With r²SCAN+rVV10, we obtain for the reaction AsH3(g) → AsH2* + H* (dissociative adsorption) at two bonded surface atoms (bare Si and bare Si) on otherwise H-covered Si(110) (1.25 nm² cell) a length of the newly formed As-Si bond in the product of 2.39 Å and a length of the newly formed H-Si bond in the product of 1.50 Å.